Compound & Symmetry & System & Theory & Remark & Result \\
\hline
Se at the site of a nitrogen dangling bond with three Ga neighbours, near the interface of SiO₂ grown on the polar faces of GaN & - & at a depth of 1.0 Å in GaN, measured from interface 2 between its N face (0001̄) and SiO₂ & TASK & one site in one model; one charge is only metastable; includes a wider rearrangement of the stack; its depth differs with its charge; the same calculation in HSE06 missed its lab check & thermodynamic charge transition level ε(+2/+1) referenced to the GaN valence band maximum -0.25 eV; thermodynamic charge transition level ε(+2/0) referenced to the GaN valence band maximum -0.25 eV \\
protonolysis reaction SiF₂I₂(g) + HI(g) → SiFI₃(g) + HF(g) & - & - & ωB97X-D3(BJ) & - & entropy of reaction at 298 K and 1 bar -8.5 J/(mol K); ZPE contribution to the enthalpy of reaction 4.9 kJ/mol \\
AlN (aluminum nitride) & - & titanium–oxygen complex (Ti(Al)–O(N)), charge 0, spin 1, about Cs symmetry, nucleus: Ti with 3 N at 2.06 to 2.14 Å and 1 O at 2.16 Å, part of the defect and with the most spin & hybrid DFT (HSE06) & - & Voronoi atomic spin population ρ 1.633 electrons; local s-channel spin population (PAW-sphere projection) 0.011 electrons; p contribution to the site's PAW-sphere spin magnetisation 0.013 electrons; atomic d spin population ρ_d (PAW sphere) 1.495 electrons \\
amorphous InGaO_x (In/Ga = 1/2) & - & Ga atom (bonded to 5 O; 3.61 Å from the defect) at an O vacancy (charge 0; the missing O was bonded to 3 Ga; nearest metals Ga at 1.5 Å, Ga at 1.6 Å, Ga at 2.6 Å, In at 3.1 Å and Ga at 3.4 Å) & DFT (r2SCAN) & not checked against measurements; a learned potential made the glass; with the core hole its sign may differ & Ga 1s binding energy shift in the initial-state approximation, relative to the Ga mean in the pristine film 0.13 eV; initial-state contribution to the Ga 1s binding energy shift, referenced to the same atom with no defect present -0.13 eV \\
amorphous GaZnO_x (Ga/Zn = 1/2) & - & O atom (bonded to 1 Ga and 3 Zn; to 1 Ga and 2 Zn without the defect; 3.00 Å from the defect) at interstitial H (charge -1; as H on metal; nearest metals Ga at 1.5 Å, Ga at 2.6 Å, Zn at 2.9 Å, Zn at 3.0 Å and Ga at 3.1 Å) & LAK on r2SCAN geometries & such values missed their lab check; a learned potential made the glass; usually not the lowest form at this charge; includes a lasting rearrangement of the glass & ¹⁷O C_Q -2.85 MHz \\
amorphous InZnO_x (In/Zn = 2/1) & - & H atom (neighbours Zn at 1.64 Å (which has 3 O), Zn at 1.75 Å (3 O); nearest O at 2.64 and 2.84 Å) at two interstitial H from a split H2 (charge 0; as one H on metal and a hydroxyl; the metals nearest to either H are Zn at 1.6 Å, Zn at 1.7 Å, In at 2.6 Å, Zn at 2.6 Å and In at 2.6 Å) & HSE06 on r2SCAN geometries & such values missed their lab check, which had only other elements; a learned potential made the glass & quadrupolar coupling C_Q(²H) 0.060 MHz; electric field gradient asymmetry parameter 0.40 \\
low-density amorphous structure of InGaZnO₄ at 4.75 grams per cubic centimetre & - & O atom (neighbours Ga at 1.81 Å (which has 4 O), Zn at 1.90 Å (4 O), Zn at 1.92 Å (4 O)), pristine, quenched model 5, 1 eV broadening, energies calibrated against the measured ZnO peak & LAK with a full core hole on r2SCAN geometries & such values missed their lab check; a learned potential made the glass & O K-edge absorption onset at a cross section of 0.25 Mb 532.47 eV; centre of gravity of the oxygen K-edge X-ray absorption spectrum over 528–548 eV 538.47 eV; E_peak (O K-edge XAS, peak 1 of 2) 534.8 eV; photon energy of O K-edge absorption peak 2 of 2 547.0 eV \\
gas-phase complex formed between Ti(CH₃)Cl₃ and (CH₃)₃CNH₂ before protolysis releases HCl and leaves Ti((CH₃)₃CNH)(CH₃)Cl₂ & - & in the singlet electronic state & ωB97X-D3(BJ) & - & length of the Ti–Cl bond that is cleaved in the reaction 2.28 Å; Mayer bond order for the titanium–chlorine bond that undergoes cleavage in the reaction 1.01; length of the H–N bond that is cleaved in the reaction 1.02 Å; Mayer bond order for the hydrogen–nitrogen bond that undergoes cleavage in the reaction 0.94; separation of the titanium and nitrogen atoms between which the reaction forms a bond 2.22 Å; Ti-N Mayer bond order (bond formed by the reaction) 0.48 \\
N₂ on Cp-precovered Ir(111) (1.9 Cp/nm²) & - & in-plane cell area 1.61 nm² & rev-vdW-DF2 & this method missed its lab check on clean surfaces; the layer has a lower arrangement that the search missed & ΔE_ads (negative for stable adsorption) -0.61 eV \\
O penetration into RuAl(110) (Al/Ru termination) & - & 10.5 at./nm² of adsorbed O (8 per simulation cell), weakest-bound atom migrating from the shallower (≤ 2.15 Å) to the deeper (2.15–4.3 Å) subsurface region, most stable site in each, others as surface spectators & RPBE on rescaled rev-vdW-DF2 geometries & not checked against measurements & overall electronic energy barrier (w/o ZPVE) 1.70 eV \\
bare anatase TiO2(001) & - & etch step COF2(g) → COF (on 1 O and 1 Ti) + F (on 1 Ti) (COF2 breaking its C-F bond), 1.28 nm² cell & rev-vdW-DF2//r2SCAN+rVV10 & not checked against measurements; the surface is metastable, as it has a lower form & reaction energy from the separated reactants to the product -2.62 eV \\
amorphous GaZnO_x (Ga/Zn = 2/1) & - & O atom (bonded to 3 Ga; 3.79 Å from the defect) at interstitial H (charge +1; as a hydroxyl; nearest metals Ga at 2.3 Å, Ga at 2.4 Å, Ga at 2.6 Å, Zn at 2.6 Å and Zn at 3.0 Å) & HSE06 on r2SCAN geometries & such values missed their lab check; a learned potential made the glass & ¹⁷O C_Q 6.03 MHz \\
(OH + H)/Ge(100)-(2×1) with one pair on every dimer and all pairs oriented alike along the row & - & band of the Ge-O stretch of OH bonded to Ge (3 modes per cell) at the reacting site after the step O-H* + SiMe3(NMe2) → O-SiMe3* + HNMe2, in-plane cell area of 1.3 nm² & DFT (PBEsol) & not checked against measurements; the product may have lower forms & I_IR per cell (E ⊥ surface) 38 km/mol \\
B on Si's site near the interface of pseudomorphic Si0.75Ge0.25 on Si(001) & - & at a depth of 3.4 Å in the Si₀.₇₅Ge₀.₂₅ from interface 1 & DFT (r2SCAN) & one site in one model; shallow levels aren't counted & stable charge state across the Si₀.₇₅Ge₀.₂₅ band gap -1 e \\
(101) face of α-cristobalite (SiO₂) bearing 4.9 single silanols (≡Si–OH) per square nanometre & - & reaction O-Al(OiPr)2* + H2O → O-Al(OH)(OiPr)* + iPrOH (co-reactant's ligand exchange; following O-H* + Al(OiPr)3 → O-Al(OiPr)2* + iPrOH; the grafted Al is bonded to one O and one OH of the surface), in-plane supercell area of 1.63 nm² & HSE06-D3(BJ)//r2SCAN+rVV10 with a ωB97M-V cluster correction & r2SCAN+rVV10 missed its lab check on barriers; the path ends above the lowest product, and the step's own rise may be far lower & maximum rise in energy from any state to a later one on the full reaction and desorption profile 2.13 eV \\
hydroxylated (1̄11) face of monoclinic-phase HfO₂ bearing 2.3 terminal and 2.3 bridging OH groups per square nanometer & - & surface O atom (bonded to H and Hf, and to Mo of the adsorbate; accepting an H bond from O; 0.1 Å above the adsorbate-free surface's top heavy atom) beside intact adsorbed Mo(NtBu)2(NMe2)2, adsorbed at an areal density of 0.57/nm² & r2SCAN+rVV10 & - & O-H bond distance 0.96 Å; O-Hf bond distance 2.08 Å; O–Mo bond length to the adsorbate 2.43 Å; H-to-acceptor distance in the hydrogen bond received from oxygen 2.25 Å \\
atomic H adsorbed on Si-terminated NbSi2(10-12) precovered with 7.8 CH3 per nm² & - & 1.53 nm² cell & r2SCAN+rVV10//rev-vdW-DF2 & the same calculation in rev-vdW-DF2 missed its lab check on clean surfaces; the surface itself rearranges; may include a further rebuilding of the surface & energy of formation from H₂(g) -0.60 eV; shift in adsorption energy vs. the clean surface (positive if weaker) -0.06 eV \\
bare wurtzite ZnO(10-10) & - & reaction SiH2Cl2 → SiH2Cl* + Cl* (dissociative adsorption), in-plane supercell area of 1.34 nm² & r2SCAN+rVV10 & not checked against measurements & ΔE_rxn relative to the separated reactants, best site found -2.72 eV \\
CoSi₂ (cobalt disilicide) & No. 225 & cadmium diffusion by exchange with a vacancy, Si sublattice, paired with V_Si, rich limits at the elemental references or the onset of spontaneous vacancy formation, other compounds not considered & optB86b-vdW on r2SCAN geometries & the same calculation in r2SCAN missed its lab check; a structure wasn't relaxed in its final electronic state; diffusion in real samples may be far faster & activation energy for diffusion including vacancy formation in the cobalt-rich limit 2.29 eV; activation energy for diffusion including vacancy formation in the silicon-rich limit 2.96 eV \\
a-In–Ga–Zn–O with cation ratio In:Ga:Zn = 5:1:6 & - & O atom (of a hydroxyl; neighbours In at 2.19 Å (which has 5 O), In at 2.19 Å (6 O), In at 2.25 Å (5 O); H at 0.969 Å; 0.97 Å from the defect) at interstitial H (charge +1; as a hydroxyl; nearest metals In at 2.5 Å, In at 2.6 Å, In at 2.7 Å, Ga at 2.7 Å and Zn at 3.0 Å), broadening of 1 eV, energy axis shifted so the ZnO peak matches experiment & r2SCAN with a full core hole & such values missed their lab check; a learned potential made the glass & O K-edge absorption onset at a cross section of 0.25 Mb 533.78 eV; centre of gravity of the oxygen K-edge X-ray absorption spectrum over 528–548 eV 539.25 eV; E_peak (O K-edge XAS, peak 1 of 3) 535.3 eV; photon energy of O K-edge absorption peak 2 of 3 539.9 eV; energy of the 3rd of 3 peaks in the O K-edge XAS spectrum 542.1 eV \\
adsorbed CH₂CH₂OH on Ru(0001) with preadsorbed C₂H₅ at 4.9 per nm² & - & in-plane cell area 1.02 nm² & optB88-vdW//rev-vdW-DF2 & the same calculation in rev-vdW-DF2 missed its lab check on clean surfaces; the layer has a lower arrangement that the search missed; the search may have missed a lower arrangement of the layer & formation energy referenced to gas-phase CH₄, H₂O and H₂ 1.61 eV; shift in adsorption energy vs. the clean surface (positive if weaker) 0.39 eV \\
SiC (silicon carbide) & No. 186 & polytype 6H, shear plane (0001), shear direction [11̄00], other σ_ij = 0 & DFT (r2SCAN) & - & volume strain ε_V under 1.4% applied shear strain 0.0 %; volume strain ε_V under 3.5% applied shear strain 0.0 %; volume strain ε_V under 7% applied shear strain 0.0 %; volume strain ε_V under 10.5% applied shear strain -0.1 %; volume strain ε_V under 14% applied shear strain -0.1 %; volume strain ε_V under 17.5% applied shear strain -0.3 % \\
Ge on Si's site near the interface of HfO2/SiO2 on Si(001) & - & 1.2 Å into the amorphous SiO2 from interface 2, the first interface of SiO2 with HfO2, at a site bonded to 4 O, Fermi level at the VBM of Si, against Ge and Si & HISS & one site in one model; includes a wider rearrangement of the stack; not checked against measurements & formation energy of the defect with charge q = -1 5.69 eV; formation energy of the defect with charge q = -2 5.88 eV \\
Ca-substituted ZnS in the zinc blende structure, with a Ca cation site fraction of 8.33% & - & zero pressure, one Zn₄₄Ca₄S₄₈ SQS & DFT (PBEsol) & not checked against measurements & energy difference from the wurtzite phase, E − E_wurtzite -1.5 meV per formula unit \\
amorphous Ga-Zn oxide (Ga:Zn = 1:5) & - & O atom (bonded to 1 Ga and 3 Zn; 2.65 Å from the defect) at an O vacancy holding one H (charge +1; as H on metal; the missing O was bonded to 2 Ga and 1 Zn; nearest metals Ga at 1.9 Å, Ga at 2.0 Å, Zn at 2.6 Å, Zn at 3.0 Å and Zn at 3.4 Å) & LAK on r2SCAN geometries & such values missed their lab check; a learned potential made the glass & ¹⁷O C_Q -1.37 MHz \\
h-boron nitride & - & boron antisite on the nitrogen site (B(N)), at the measured lattice, charge +1, spin 1/2, about C1 symmetry, nucleus: N with 3 B at 1.44 to 1.47 Å, 2.56 Å from the atom with the most spin & hybrid DFT (HSE06) & the state is in doubt & p contribution to the site's PAW-sphere spin magnetisation 0.040 electrons \\
bare MgO(100) & - & one impact of a neutral 5 eV H atom, incident along the normal, aimed at a point 0.1 Å from the highest Mg atom, on a line that passes 0.10 Å from Mg at the top and 0.09 Å from O 2.1 Å below the top, slab at 0 K, depths below the host's highest atom, negative above it & r2SCAN molecular dynamics & one trajectory, not a mean & r(projectile–nearest atom) at t = 12.7 fs 2.03 Å; r(projectile–nearest atom) at t = 14.8 fs 2.70 Å; r(projectile–nearest atom) at t = 17 fs 3.30 Å \\
an uncharged 180° domain wall in an SnS-type monolayer of Sn2STe (Sn and S above, Sn and Te below) & - & started between two rows, two walls per 6 cells & r2SCAN+rVV10 & not checked against measurements; the wall may be at a saddle, and functionals differ widely & wall line energy γ_DW (negative values indicate a preference for stripes) 51.08 meV/Å; maximum polar displacement between domain walls normalized to the single-domain value 0.94 \\
GaN (gallium nitride) & - & manganese–arsenic complex (Mn(Ga)–As(N)), charge -1, spin 5/2, about C3v symmetry, nucleus: Ga with 3 N at 1.94 to 1.95 Å and 1 As at 2.25 Å, 3.84 Å from the atom with the most spin, mean of 3 alike & hybrid DFT (HSE06) & - & C_Q(⁶⁹Ga) -4.76 MHz; asymmetry parameter η 0.29; Voronoi atomic spin population ρ 0.015 electrons; local s-channel spin population (PAW-sphere projection) 0.003 electrons; p contribution to the site's PAW-sphere spin magnetisation 0.005 electrons; atomic d spin population ρ_d (PAW sphere) 0.002 electrons \\
reaction MoCp2Cl2* → MoCpCl2* + (Cp)* on Mo(110) precovered with 9.1 CO per nm² & - & in-plane cell area 1.75 nm² & harmonic transition-state theory on rev-vdW-DF2 & this method missed its lab check on clean surfaces' barriers; the barrier may be far too high, as the path may not begin at the reactant's lowest pose; any barrier to entering the layer is left out; no saddle, and the path may rise further; may be too fast, as any rise to the separated fragments isn't counted & log10 of the unblocked reaction probability per gas-surface encounter at 300 °C (no blocking by the layer) 0.0 \\
Cu in the Σ5 (001) twist grain boundary of FCC Rh & - & solute on the Rh site 1.1 Å away from the interface plane, boundary area of 0.72 nm² per solute atom & DFT (r2SCAN) & this method missed its lab check & segregation energy relative to a substitutional site in bulk Rh (negative = favorable segregation) -0.21 eV \\
Ce(C₃H₆NO₂)(H₂O)₆²⁺ (aq) & - & dodecahedral, doublet, ligand bound by 2 carboxyl O; ligand, in any protonation state: β-alaninate & ωB97M-V/SMD//B3LYP-D4 with 12 explicit outer waters & - & total outer-water charge (IAO) 0.36 e \\